First-principles data

Within r²SCAN+rVV10, the reaction [C2H3O2]* + AlMe2(OiPr) → Me* + [C2H3O2]AlMe(OiPr)* (AlMe2(OiPr) = isopropoxodimethylaluminium) at a full inhibitor layer of acetic acid (bound by AcOH → C2H3O2* + ½ H2; 6.7 per nm²), less one molecule per cell, on clean Cu(111) (1.48 nm² cell) is found to have an atoms-in-molecules (AIM) charge of the reacting Cu atom at the transition state of 0.13 e, an atoms-in-molecules (AIM) charge of the reacting O atom at the transition state of -1.30 e, an atoms-in-molecules (AIM) charge of the reacting Al atom at the transition state of 2.50 e and an atoms-in-molecules (AIM) charge of the reacting C atom at the transition state of -0.62 e.